First-principles data

Q: What does HSE06 on r2SCAN+rVV10 geometries give for polar Pca2₁ ZrO₂ containing Ba on 3.12% of cation sites together with compensating O-site vacancies on 1.56% of O sites ((111) film at +3% biaxial strain, one quasi-random Zr31BaO63 cell, lowest unconstrained path found for polarization reversal in 32 formula units)?
A: The calculated band gap (at the transition state) is 5.31 eV.

Task: estimate the DFT-r2SCAN result for Ni-doped tetragonal (P42/nmc) ZrO₂ with Ni on 9.38% of cation sites and compensating vacancies on 4.69% of O sites (stress-free, one quasi-random Zr29Ni3O61 cell) (remark: not checked against measurements).
Answer: calculated band gap (counting any defect levels) 2.28 eV

Task: estimate the DFT-PBEsol result for zinc blende Al₀.₆₇Sc₀.₃₃N co-doped with 4.17% Zn and 4.17% Ti on the cation sites (stress-free, one quasi-random Al28Sc16Ti2Zn2N48 cell) (remark: the same calculation in HSE06 missed its lab check).
Answer: calculated band gap (counting any defect levels) 2.19 eV

Q: What does HSE06 on r2SCAN+rVV10 geometries give for ZrO₂ in the monoclinic P21/c phase with cation-site fractions of 6.25% La and 3.12% Ge and a compensating O-site vacancy fraction of 1.56% (stress-free, one quasi-random Zr29La2GeO63 cell) (remark: not checked against measurements)?
A: The calculated band gap (counting any defect levels) is 5.23 eV.